Calculated properties

formula  case  functional  remark  result
a free-standing (010) film of 3 cation layers cut from brookite (Pbca) TiO2  indexed on a 9.2 × 5.4 × 5.1 Å cell, bare  r²SCAN+rVV10  not checked against measurements; the k-mesh can miss a band edge  ionisation energy I (mean of top and bottom faces) 7.83 eV; χ (mean of both faces) 4.31 eV; calculated E_g (counting any surface states) 3.53 eV
aqueous half-reaction [Ru(NH3)5(H2O)]³⁺ + e⁻ ⇌ [Ru(NH3)5(H2O)]²⁺  -  ωB97M-V/SMD//B3LYP-D4 with 12 explicit outer waters  the method's mean absolute error on like measurements is 0.19 V  standard electrode potential vs SHE 0.23 V
bare Pt(111)  reaction MoO2Cl2 → MoO2Cl* + Cl* at a full inhibitor layer of (dimethylamino)trimethylsilane (bound by SiMe3(NMe2) → SiC5H14N* + ½ H2; 1.8 per nm²), 1.67 nm² cell  rev-vdW-DF2//r²SCAN+rVV10  not checked against measurements  E_TS relative to the separated reactants -0.67 eV; inhibitor-induced shift in transition-state energy (inhibited minus uninhibited surface, each at its best site) 0.43 eV; reaction energy to the adsorbed products, relative to the separated reactants -0.79 eV
wurtzite-structure AlN containing 8.33 at.% zinc and 4.17 at.% vanadium relative to total cations  stress-free, one quasi-random Al42Zn4V2N48 cell  DFT-HSE06  the same calculation in r2SCAN+rVV10 missed its lab check  basal-plane high-frequency permittivity ε_∞,11, 3 ∥ c 4.48; high-frequency dielectric constant parallel to the c axis 4.66
polar orthorhombic (Pca21) ZrO2 with Al on 6.25% of the cation sites, compensating vacancies on 1.56% of the O sites and uncompensated vacancies on 1.56% of the O sites  stress-free, one quasi-random Zr30Al2O62 cell  r²SCAN+rVV10  -  mass per unit volume 5.875 g/cm3; effective polar-mode frequency 288 cm-1
wurtzite AlN with 8.33% Lu on the cation sublattice  (0001) film at -1% biaxial strain, one quasi-random Al44Lu4N48 cell  DFT-r2SCAN  not checked against measurements  static dielectric constant perpendicular to c at fixed strain 8.06; low-frequency dielectric constant for E ∥ c, clamped cell 9.70
Σ11 (7 7 10)/(1 1 14)[1-10] asymmetric tilt grain boundary in bcc W  -  DFT-r2SCAN  not checked against measurements  work of separation W_sep to relaxed, clean crystal surfaces 5.36 J m⁻²; ideal work of cleavage of the bulk crystal on the GB planes 8.14 J m⁻²
pristine Ir(111)  N atom (bonded to 2 C and Ta; N-C 1.45 Å, N-Ta 2.08 Å) of intact adsorbed Ta(NMe2)5, coverage 0.98 per nm²  r²SCAN on r²SCAN+rVV10 geometries  partly dissociated, with a bond stretched by over 18%; the hole is probably overscreened in this small cell; a charge-transfer final state, so the main line may lie higher  final-state partial charge on N from Bader analysis, including the charge of the core hole -1.18 e; adsorbate's uptake of Bader electrons in response to core ionisation (overstates the charge transfer) 0.80
the aqueous cleavage of the Si-Ge bond of SiH2(GeH3)-GeH3 (a cluster model of SiGe) by HF  3 further explicit waters, etchant at 1 mol/L, associative path  PBE0-D3(BJ)/SMD//B3LYP-D4  this method missed its lab check  G(reactant complex) − G(separated reactants) at 25 °C 26.2 kJ mol⁻¹; ΔG of the first intermediate (adduct) vs. separated reactants at 25 °C 77.7 kJ mol⁻¹; ΔG of TS2 vs. separated reactants (Si–Ge cleavage, 25 °C) 94.5 kJ mol⁻¹; relative free energy of the bond-cleaved second intermediate bearing a new group on its center (25 °C, sum of isolated reactants set to zero) 93.3 kJ mol⁻¹; ΔG(separated reactants → product complex) at 25 °C -12.9 kJ mol⁻¹
amorphous SiO2 with 4.1 OH per nm²  (cyclopentadienyl)tris(dimethylamido)hafnium adsorbed on a full inhibitor layer of (dimethylamino)trimethylsilane (bound by SiMe3(NMe2) + H* → SiC3H9* + C2H7N; 2.8 per nm²), less one molecule per cell,, 1.45 nm² cell  transition-state theory on r²SCAN+rVV10  not checked against measurements; one patch of a glass that a learned potential made; the slab has a lower form; with estimated vibrations  E_a(molecular desorption, 250 °C) in the Arrhenius rate law 0.66 eV; log₁₀ of the Arrhenius prefactor for desorption of the intact molecule, in s⁻¹, at 250 °C 19.1; log10 of the rate coefficient for molecular desorption in s⁻¹ at 150 °C 11.2; log10 of the rate coefficient for molecular desorption in s⁻¹ at 250 °C 12.7
fluorinated α-Al2O3(0001), with 15.3 F per nm²  ligand transfer F* + SiCl4 → Cl* + SiFCl3, which hands Cl to a top Al atom (originally bonded to 3 O and 3 F; already with 1 Cl in place of as many F), 1.37 nm² cell  ωB97M-V//r²SCAN+rVV10  not checked against measurements; a surface atom is also pulled from its site; the product has a lower form  energy of the separated products relative to the separated reactants 1.93 eV; desorption energy of the volatile product 0.45 eV
gaseous SiMeF3⁻  doublet, anion of: trifluoro(methyl)silane  ωB97X-D3(BJ)  the ion is at best metastable  Hirshfeld charge q(Si) 0.15 e; q_Hirshfeld(CH₃) -0.23 e; minimum Hirshfeld charge on a single F atom -0.32 e; Hirshfeld charge of the most positive fluorine atom -0.28 e; Hirshfeld spin population on the Si atom 0.69; integrated Hirshfeld spin density on the methyl group 0.07